DFT results

Q: What does HSE06 on r2SCAN geometries give for an O atom (bonded to 3 Ga; 3.18 Å from the defect) at interstitial H (charge +1; as a hydroxyl; nearest metals Ga at 2.4 Å, Zn at 2.5 Å, Ga at 3.0 Å, Ga at 3.1 Å and Ga at 3.2 Å) in a-GaZnO (Ga:Zn = 5:1) (remark: such values missed their lab check; a learned potential made the glass)?
A: The ¹⁷O C_Q is 5.62 MHz.

Q: What does LAK on r2SCAN geometries give for an O atom (bonded to 1 Ga and 2 Zn; 1.63 Å from the defect) at an O vacancy with one H 2.5 Å away (charge +1; as H on metal; the missing O was bonded to 3 Ga; the metals nearest to the vacant site are Ga at 1.8 Å, Ga at 2.2 Å, Ga at 2.3 Å, Zn at 2.8 Å and Ga at 3.1 Å) in amorphous 1:4:1 indium-gallium-zinc oxide (remark: such values missed their lab check; a learned potential made the glass)?
A: The ¹⁷O C_Q is 4.53 MHz.

Q: What does LAK on r2SCAN geometries give for an O atom (neighbours Ga at 1.88 Å (which has 3 O), Zn at 1.93 Å (4 O), Zn at 1.95 Å (4 O), In at 2.29 Å (6 O); 2.81 Å from the defect) at an O vacancy holding two H (charge 0; as two H on metals; the missing O was bonded to 1 In and 2 Ga; nearest metals Ga at 2.1 Å, In at 2.1 Å, Ga at 2.4 Å, Ga at 3.2 Å and In at 3.7 Å) in amorphous 3:2:1 indium-gallium-zinc oxide (remark: such values missed their lab check; a learned potential made the glass)?
A: The ¹⁷O C_Q is -1.21 MHz and the EFG asymmetry parameter η is 0.36.

Q: What does DFT (r2SCAN) give for an O atom (bonded to 4 In; 3.28 Å from the defect) at interstitial H (charge -1; as H on metal; nearest metals In at 1.7 Å, In at 2.5 Å, In at 3.1 Å, In at 3.3 Å and In at 3.4 Å) in a-InZnO (In:Zn = 5:1) (remark: such values missed their lab check; a learned potential made the glass; usually not the lowest form at this charge; includes a lasting rearrangement of the glass)?
A: The ¹⁷O C_Q is 1.66 MHz and the EFG asymmetry parameter η is 0.46.

Q: What does r2SCAN with semicore states give for an O atom (bonded to 3 In at 2.05 to 2.08 Å) in amorphous In-Zn oxide (In:Zn = 2:1) (defect-free, quenched sample 8) (remark: such values missed their lab check; a learned potential made the glass)?
A: The ¹⁷O C_Q is 5.89 MHz.

Task: estimate the LAK on r2SCAN geometries result for an O atom (bonded to 3 In and 1 Ga; 3.97 Å from the defect) at an O vacancy holding two H (charge 0; as two H on metals; the missing O was bonded to 2 In and 2 Ga; nearest metals In at 1.9 Å, Ga at 2.1 Å, In at 2.1 Å, Ga at 2.9 Å and Ga at 3.4 Å) in a-InGaO (In:Ga = 2:1) (remark: such values missed their lab check; a learned potential made the glass; includes a lasting rearrangement of the glass; the sign means little, as η is near 1).
Answer: ¹⁷O C_Q -1.46 MHz

Q: What does LAK on r2SCAN geometries give for an O atom (bonded to 3 Ga; 2.84 Å from the defect) at an O vacancy with two H 4.2 and 7.2 Å away (charge +2; as one H on metal and a hydroxyl; the missing O was bonded to 3 Ga; the metals nearest to the vacant site are Ga at 1.9 Å, Ga at 2.2 Å, Ga at 2.3 Å, Ga at 3.0 Å and Ga at 3.0 Å) in a-InGaO (In:Ga = 1:5) (remark: such values missed their lab check; a learned potential made the glass)?
A: The ¹⁷O C_Q is 5.17 MHz.